First-principles data

Q: What does RPBE give for intact Si–O bond near the amorphous HfO₂/amorphous SiO₂ interface (1.3 Å into the amorphous SiO2 from interface 1, total charge 0, reaction: among the atoms of Si-O + HCl, a step that breaks Cl-H and forms O-H and Si-Cl) (remark: one path at one site in one model; not checked against measurements)?
A: The energy of the initial state relative to the neutral site alone and HCl in the gas is 1.42 eV and the energy of the final state relative to the neutral site alone and HCl in the gas is 3.78 eV.

Task: estimate the r²SCAN result for an isolated 5.06 nm thick (110) slab of NiAl (Pm-3m) (25-layer slab at 300 K, current in the [001] direction, from site projections within atomic spheres).
Answer: share of the ballistic conductance (layer 13 from the top, Al/Ni) 3.9 %

Task: estimate the LAK on r2SCAN geometries result for an O atom (bonded to 1 Ga and 2 Zn; 3.52 Å from the defect) at an O vacancy with one H 2.2 Å away (charge -1; as H on metal; the missing O was bonded to 2 Ga and 1 Zn; the metals nearest to the vacant site are Ga at 1.2 Å, Zn at 1.9 Å, Ga at 2.4 Å, Ga at 2.7 Å and Zn at 3.1 Å) in amorphous gallium zinc oxide with an atomic Ga:Zn ratio of 2:1 (remark: such values missed their lab check; a learned potential made the glass; metals trap two of the electrons; the sign means little, as η is near 1).
Answer: quadrupole coupling C_Q of ¹⁷O -3.46 MHz

Task: estimate the rev-vdW-DF2 result for the reaction Al(Me-amd)Cl* → AlCl* + Me-amd* on Al/Cu-terminated θ-CuAl2(101) (Me-amd: N,N'-dimethylacetamidinate) (remark: this method puts whole depositions too far uphill).
Answer: reaction energy (each species adsorbed separately) 0.30 eV

Task: estimate the RPBE on r2SCAN geometries result for Be dissolved in TaC (Fm-3m) (chemical potentials bounded by the elemental phases or spontaneous vacancy formation, competing compounds not considered) (remark: the same calculation in r2SCAN missed its lab check; this route is in doubt).
Answer: equilibrium activation energy of diffusion by Ta vacancies, from its most stable site (Ta-rich) 6.94 eV and equilibrium activation energy of diffusion by Ta vacancies, from its most stable site (C-rich) 6.12 eV

Q: What does TASK give for an O vacancy near the interface of a HfO₂ and SiO₂ bilayer on Si(001), HfO₂ outermost (0.4 Å on the a-SiO₂ side of interface 3, the second one between SiO₂ and HfO₂, at a site bonded to 2 Hf + 1 Si) (remark: one site in one model; a metastable level in HSE06; not converged with the cell's size; the same calculation in HSE06 missed its lab check)?
A: The transition level above valence band of Si (+2/+1) is 0.78 eV.

Q: What does r²SCAN give for an O atom (bonded to 1 In and 2 Ga; 3.43 Å from the defect) at an O vacancy holding two H (charge +2; as one H on metal and a hydroxyl; the missing O was bonded to 2 In and 2 Ga; nearest metals Ga at 2.0 Å, In at 2.3 Å, Ga at 2.3 Å, In at 3.0 Å and In at 3.3 Å) in amorphous indium gallium oxide with an atomic In:Ga ratio of 1:1 (remark: such values missed their lab check; a learned potential made the glass)?
A: The quadrupole coupling C_Q of ¹⁷O is 5.75 MHz and the field-gradient asymmetry η is 0.39.

Task: estimate the DD-r2SCAN result for a Mg substitutional on Al complexed with an Al vacancy (Mg_Al–V_Al) in corundum (Al₂O₃) (lowest-energy configuration for each charge state) (remark: the pair may not be bound; not checked against measurements).
Answer: relaxation volume (charge -2, Fermi level at the valence band top) 9.7 Å³ and relaxation volume (charge -2, Fermi level at the conduction band bottom) -6.4 Å³

Task: estimate the r²SCAN result for polar orthorhombic (Pca21) Hf0.5Zr0.5O2 with Ba on 3.12% of the cation sites and compensating vacancies on 1.56% of the O sites (clamped to the polar phase's (001) plane at +2% biaxial strain, in its own lowest orientation, one quasi-random Zr16Hf15BaO63 cell) (remark: not checked against measurements).
Answer: shortest edge of the pseudocubic cell 5.007 Å, middle edge of the pseudocubic cell 5.156 Å and longest edge of the pseudocubic cell 5.394 Å

Task: estimate the PBEsol on HSE06 geometries result for an O vacancy with added 2 H (charge +4; 6.2 Å into the amorphous InGa3Zn2O8 from the interface; nearest its centre are O at 1.4 Å, H at 1.6 Å and H at 2.2 Å) in a stack of bilayer of a-HfO₂ on top of a-InGa₃Zn₂O₈ (remark: atoms' shifts narrowly missed their lab check; one small model of the interface; includes a wider rearrangement of the stack; atoms move off their sites; the passivant doesn't stay bonded at the defect).
Answer: initial-state O 1s binding-energy shift caused by the defect (one atom 3.4 Å from the defect's centre) 0.09 eV, initial-state Zn 2p binding-energy shift caused by the defect (one atom 3.5 Å from the defect's centre) 0.63 eV, initial-state O 1s binding-energy shift caused by the defect (one atom 3.6 Å from the defect's centre) 0.68 eV, initial-state Ga 2p binding-energy shift caused by the defect (one atom 3.8 Å from the defect's centre) 0.63 eV, initial-state In 3d binding-energy shift caused by the defect (one atom 4.4 Å from the defect's centre) 0.53 eV and initial-state Ga 2p binding-energy shift caused by the defect (one atom 4.4 Å from the defect's centre) 0.74 eV

Q: What does r²SCAN give for a missing Si atom close to the SiO₂/Si(111) heterointerface (4.0 Å into Si from interface 1, 4-fold Si-coordinated site) (remark: one site in one model; a nearby site is lower; a lower state of another sort isn't counted; the same calculation in HSE06 missed its lab check)?
A: The transition level above valence band of Si (0/-1) is 0.54 eV.

Task: estimate the HSE06 on r2SCAN geometries result for an In atom (with a share of the trapped electrons; neighbours O at 2.16, 2.28 and 2.52 Å; nearest metal Ga at 3.02 Å; 2.48 Å from the defect) at interstitial H (charge -1; as a hydroxyl; nearest metals In at 2.5 Å, Zn at 2.6 Å, In at 2.7 Å, In at 2.7 Å and Zn at 2.8 Å) in amorphous In-Ga-Zn oxide (In:Ga:Zn = 1:2:1) (remark: such values missed their lab check, which had only other elements; a learned potential made the glass; it may ionize in a larger cell; metals trap two of the electrons, and in HSE06 such forms are almost never as stable as charge +1; includes a lasting rearrangement of the glass; the sign means little, as η is near 1).
Answer: quadrupole coupling C_Q of ¹¹⁵In -282 MHz and field-gradient asymmetry η 0.95

Task: estimate the LAK on r2SCAN geometries result for a Ga atom (bonded to 5 O; 3.97 Å from the defect) at interstitial H (charge +1; as a hydroxyl; nearest metals Zn at 2.4 Å, Ga at 2.5 Å, Zn at 2.6 Å, Zn at 2.6 Å and Zn at 2.8 Å) in amorphous gallium zinc oxide with an atomic Ga:Zn ratio of 1:5 (remark: such values missed their lab check; a learned potential made the glass; includes a lasting rearrangement of the glass; the sign means little, as η is near 1).
Answer: quadrupole coupling C_Q of ⁷¹Ga -7.8 MHz

Q: What does HSE give for interstitial Au (Auᵢ) in rock-salt PbSe (Fm-3m) (remark: a lower state may be missing; this method missed its lab check)?
A: The highest stable charge is 1 e and the lowest stable charge is 0.00 e.

Task: estimate the rev-vdW-DF2 result for the reaction SiHCl2* → SiCl2* + H* on Rh(100) (remark: not checked against measurements).
Answer: reaction energy (each species adsorbed separately) -0.77 eV

Task: estimate the r2SCAN+rVV10 result for the reaction TiCl4 → TiCl3* + Cl* (dissociative adsorption) on W(110), with half a layer of O in threefold hollows (2×1) (1.13 nm² cell) (remark: not checked against measurements).
Answer: adsorption energy before reaction (negative if bound) -1.63 eV and reaction energy (from the separated reactants to the product) -2.61 eV

Task: estimate the ωB97M-V/C-PCM//B3LYP-D4 result for the wet-etch scission of the Si-N bond in the silicon oxynitride cluster Si(OSiH₃)₂(NH₂)-NHSiH₃ by 2 × HF (extra explicit H2O: 3, etchant: 1 mol/L, preassociated, mechanism: associative) (remark: this method missed its lab check).
Answer: Gibbs energy of the product complex relative to the separated reactants (25 °C) -53.6 kJ/mol

Q: What does LAK on r2SCAN geometries give for a hydroxyl's O at an O vacancy holding two H (charge +2) in amorphous In-Zn oxide (In:Zn = 1:5) (remark: such values missed their lab check; a learned potential made the glass; some sites include a lasting rearrangement of the glass)?
A: The size of the quadrupole coupling C_Q of ¹⁷O (mean over 6 sites) is 5.15 MHz, the size of the quadrupole coupling C_Q of ¹⁷O (lowest of 6 sites) is 3.47 MHz, the size of the quadrupole coupling C_Q of ¹⁷O (highest of 6 sites) is 6.80 MHz and the scatter (1σ) of the size of the quadrupole coupling C_Q of ¹⁷O (over 6 sites) is 1.09 MHz.

Q: What does r²SCAN give for an O atom (neighbours Ga at 1.82 Å (which has 4 O), Ga at 1.85 Å (4 O), In at 2.15 Å (5 O); 3.75 Å from the defect) at an O vacancy (charge +2; the missing O was bonded to 1 In, 1 Ga and 2 Zn; nearest metals Zn at 1.9 Å, Ga at 2.2 Å, In at 2.6 Å, Zn at 2.7 Å and Zn at 3.0 Å) in amorphous InGaZnO4 of low density (4.75 g/cm³) (remark: such values missed their lab check; a learned potential made the glass; includes a lasting rearrangement of the glass; the sign means little, as η is near 1)?
A: The quadrupole coupling C_Q of ¹⁷O is 4.55 MHz and the field-gradient asymmetry η is 0.90.

Task: estimate the HISS result for O interstitial close to the Si(001)/HfO₂ interface (6.5 Å into the amorphous HfO2 from interface 1, the upper (001) face of Si against HfO2, bonded to 3 Hf + 1 O at charge 0, bonded to 3 Hf at charge -2, Fermi level at the VBM of Si, against O2 molecules) (remark: one site in one model; includes a wider rearrangement of the stack; its depth differs with its charge; not checked against measurements).
Answer: formation energy (charge -2) -0.53 eV

Q: What does HSE06 on r2SCAN+rVV10 geometries give for a 5-layer stack of H-MoTe2 in AbA BcB AbA BcB CaC stacking (sites lettered from the bottom, anions in capitals) (remark: not checked against measurements)?
A: The mean electrostatic potential at layer 2's atoms minus layer 1's (from the bottom) is -41.3 mV, the mean electrostatic potential at layer 3's atoms minus layer 2's (from the bottom) is 49.2 mV, the mean electrostatic potential at layer 4's atoms minus layer 3's (from the bottom) is -51.9 mV and the mean electrostatic potential at layer 5's atoms minus layer 4's (from the bottom) is -59.7 mV.

Q: What does PBEsol on HSE06 geometries give for a C substitutional on O complexed with a C substitutional on O (C_O–C_O) in ferroelectric orthorhombic HfO₂ (charge -1, spin 1/2, on the O site with 4 Hf at a mean 2.18 Å and the O site with 4 Hf at a mean 2.18 Å, about C1 symmetry, nucleus: Hf with 6 O at 2.05 to 2.27 Å and 1 C at 2.33 Å, 3.56 Å from the atom with the most spin) (remark: hardly checked against measurements for such a metal; the electron may be partly the host's own; the orbital term is left out, and may be large; the isotropic part lacks core polarization)?
A: The isotropic ¹⁷⁷Hf hyperfine coupling a is 72.6 MHz and the axial ¹⁷⁷Hf hyperfine coupling b (A∥ = a + 2b) is 4.25 MHz.

Task: estimate the ωB97M-V/SMD//B3LYP-D4 result for the second transition state in the aqueous cleavage of the Si-H bond of SiH(SiH3)F-H (a cluster model of silicon) by water (3 further explicit waters, in pure water, associative path; at this point: Si-H breaks and H transfer).
Answer: Si-H Wiberg bond order (bond to the leaving group) 0.37, intrinsic atomic orbital charge on the central Si 1.15 e and intrinsic atomic orbital charge on the leaving H -0.28 e

Task: estimate the G0W0@ωB97X-D3(BJ)//ωB97X-D3(BJ) result for gaseous Si(iPr)F2 (name: difluoro(isopropyl)silicon) (remark: not checked against measurements).
Answer: binding energy of occupied level 7 (counted from the highest, with levels of like energy grouped) 15.3 eV, binding energy of occupied level 8 (counted from the highest, with levels of like energy grouped) 15.4 eV, binding energy of occupied level 9 (counted from the highest, with levels of like energy grouped) 15.6 eV, binding energy of occupied level 10 (counted from the highest, with levels of like energy grouped) 16.0 eV, binding energy of occupied level 11 (counted from the highest, with levels of like energy grouped) 16.2 eV and binding energy of occupied level 12 (counted from the highest, with levels of like energy grouped) 16.2 eV